First-principles data

Nb₄CaO₁₁ in #182; r2SCAN; r2SCAN gap without SOC 3.24 eV